compound; case; functional; remark; core-level Co 2p3/2 binding-energy shift (relative to the substrate's own line) [eV]
clean Co(0001); "surface Co atom (bonded to 9 Co, and to C and Co of the adsorbate; level with the adsorbate-free surface's top heavy atom; one of 3 alike) beside the adsorbed product of the step CCTBA → CO* + C11H10Co2O5* (CCTBA dissociates at its Co-C bond), θ = 1.19 nm⁻²"; RPBE ΔSCF on r2SCAN+rVV10 geometries; "its lab check passed, but had no case like this; the product may have lower forms; about the mean of a spin-split line"; -0.01